## InGaZnO4 in the amorphous phase, O atom (bonded to 3 In; 3.96 Å from the defect) at interstitial H (charge -1; as a hydroxyl; nearest metals Zn at 2.3 Å, Ga at 2.3 Å, In at 2.6 Å, Ga at 2.7 Å and Ga at 3.2 Å)
LAK on r²SCAN geometries results
remark: such values missed their lab check; a learned potential made the glass; it may ionize in a larger cell; metals trap two of the electrons, and in HSE06 such forms are almost never as stable as charge +1; includes a lasting rearrangement of the glass; the sign means little, as η is near 1
¹⁷O QCC (C_Q): 4.19 MHz